Computed values

Calculations on the gas-phase dissociative ionization e⁻ + HiPr-fmd → (CH3)2CHNHCHNC(CH3)2 + H⁺ + 2 e⁻ (parent molecule: N,N'-diisopropylformamidine) with r2SCAN-D4//ωB97X-D3(BJ) yield a thermodynamic energy threshold E_thr at 0 K of 16.91 eV.

Calculations on the gas-phase dissociative ionization e⁻ + HCOF → CHF + O⁺ + 2 e⁻ with r2SCAN-D4//ωB97X-D3(BJ) (remark: not checked against measurements) yield a thermodynamic energy threshold E_thr at 0 K of 21.80 eV.

With ωB97M-V//ωB97X-D3(BJ), we obtain for the gas-phase dissociative ionization e⁻ + GeH3(SiMe3) → GeH3 + SiMe3⁺ + 2 e⁻ (remark: not checked against measurements) a thermodynamic energy threshold E_thr at 0 K of 9.32 eV.

Calculations on the gas-phase dissociative electron attachment e⁻ + RhFCl → RhF + Cl⁻ with CCSD(T)//ωB97X-D3(BJ) (remark: not checked against measurements) yield a thermodynamic energy threshold E_thr at 0 K of 0.04 eV.

Calculations on e + IrClBr → Br + IrCl+ + 2e (dissociative ionization, gas phase) with r2SCAN-D4//ωB97X-D3(BJ) (remark: not checked against measurements; includes a large, rough spin-orbit shift) yield a thermodynamic energy threshold E_thr at 0 K of 12.74 eV.

With B2GP-PLYP-D3(BJ)//ωB97X-D3(BJ), we obtain for the gas-phase dissociative ionization e⁻ + InH2(SiMe3) → InH2 + SiMe3⁺ + 2 e⁻ (remark: not checked against measurements) a thermodynamic energy threshold E_thr at 0 K of 8.87 eV.

Calculations on the gas-phase dissociative ionization e⁻ + CH3C≡CH → CH3CC⁺ (rearranged) + H + 2 e⁻ (parent molecule: propyne) with ωB97M-V//ωB97X-D3(BJ) yield a thermodynamic energy threshold E_thr at 0 K of 14.14 eV.

With ωB97M-V//ωB97X-D3(BJ), we obtain for dissociative electron ionisation of an isolated RuF2(CO) molecule into RuF2⁺, neutral CO and 2 outgoing electrons (remark: not checked against measurements) a thermodynamic energy threshold E_thr at 0 K of 11.21 eV.

Calculations on the gas-phase dissociative ionization e⁻ + ScCp2 → ScCp⁺ + Cp + 2 e⁻ with PBE0-D3(BJ)//ωB97X-D3(BJ) (remark: not checked against measurements) yield a thermodynamic energy threshold E_thr at 0 K of 9.86 eV.

With PBE0-D3(BJ)//ωB97X-D3(BJ), we obtain for the gas-phase dissociative electron attachment e⁻ + RhF5 → RhF4⁻ + F (remark: not checked against measurements) a thermodynamic energy threshold E_thr at 0 K of -3.33 eV.

Calculations on the Sn(GeH3)Cl2⁻ + Cl dissociation channel of electron attachment to an isolated Sn(GeH3)Cl3 molecule with ωB97M-V//ωB97X-D3(BJ) (remark: not checked against measurements) yield a thermodynamic energy threshold E_thr at 0 K of 0.39 eV.

With r2SCAN-D4//ωB97X-D3(BJ), we obtain for e + POCl3 → O + PCl3+ + 2e (dissociative ionization, gas phase) (remark: not checked against measurements) a thermodynamic energy threshold E_thr at 0 K of 14.86 eV.

Calculations on the dipolar dissociation (DD) channel e⁻ + C2H3 → H⁻ + [C2H2]⁺ + e⁻ (gas phase) (parent molecule: vinyl radical) with PBE0-D3(BJ)//ωB97X-D3(BJ) (remark: not checked against measurements) yield a thermodynamic energy threshold E_thr at 0 K of 12.28 eV.

With B2GP-PLYP-D3(BJ)//ωB97X-D3(BJ), we obtain for the gas-phase dissociative ionization e⁻ + AlCl2(dmae) → AlCl2⁺ + dmae + 2 e⁻ (dmae: 2-dimethylaminoethoxo) (remark: not checked against measurements) a thermodynamic energy threshold E_thr at 0 K of 14.08 eV.

With CCSD(T)//ωB97X-D3(BJ), we obtain for the gas-phase dissociative ionization e⁻ + MoMe(CO)3 → MoMe(CO)2⁺ + CO + 2 e⁻ (remark: not checked against measurements) a thermodynamic energy threshold E_thr at 0 K of 8.83 eV.

With CCSD(T)//ωB97X-D3(BJ), we obtain for the gas-phase dissociative electron attachment e⁻ + MgCp(SH) → MgCp⁻ + SH (remark: not checked against measurements) a thermodynamic energy threshold E_thr at 0 K of 2.70 eV.

Calculations on gas-phase negative ion formation via e⁻ + Si2Cl6 → Si(SiCl3)Cl2 + Cl⁻ with ωB97M-V//ωB97X-D3(BJ) (remark: not checked against measurements) yield a thermodynamic energy threshold E_thr at 0 K of 1.06 eV.

Calculations on the gas-phase dissociative ionization e⁻ + SnMeBr3 → SnBr3 + CH3⁺ + 2 e⁻ with PBE0-D3(BJ)//ωB97X-D3(BJ) (remark: not checked against measurements) yield a thermodynamic energy threshold E_thr at 0 K of 12.66 eV.

Calculations on the dissociative (e,2e) reaction of gas-phase Rh(O)H2 leading to neutral RhH2 and the O⁺ ion with ωB97M-V//ωB97X-D3(BJ) (remark: not checked against measurements) yield a thermodynamic energy threshold E_thr at 0 K of 16.99 eV.

With B2GP-PLYP-D3(BJ)//ωB97X-D3(BJ), we obtain for the gas-phase dissociative electron attachment e⁻ + Ir(thd)(CO)2 → Ir(CO)2 + thd⁻ (thd: 2,2,6,6-tetramethyl-3,5-heptanedionato) (remark: not checked against measurements) a thermodynamic energy threshold E_thr at 0 K of 2.03 eV.

With r2SCAN-D4//ωB97X-D3(BJ), we obtain for the process e⁻ + Si(OH) → Si⁻ + OH (DEA, gas phase) (remark: not checked against measurements) a thermodynamic energy threshold E_thr at 0 K of 3.45 eV.

With PBE0-D3(BJ)//ωB97X-D3(BJ), we obtain for the gas-phase ion-pair formation e⁻ + ZrCp(NH2)3 → ZrCp(NH2)2⁺ + NH2⁻ + e⁻ (remark: not checked against measurements) a thermodynamic energy threshold E_thr at 0 K of 8.92 eV.

Calculations on dissociative attachment of a free electron to an isolated BeBr molecule producing Be and Br⁻ with ωB97M-V//ωB97X-D3(BJ) (remark: not checked against measurements) yield a thermodynamic energy threshold E_thr at 0 K of -0.21 eV.

With PBE0-D3(BJ)//ωB97X-D3(BJ), we obtain for the dissociative (e,2e) reaction of gas-phase MoHF4 leading to neutral MoF4 and the H⁺ ion (remark: not checked against measurements) a thermodynamic energy threshold E_thr at 0 K of 15.30 eV.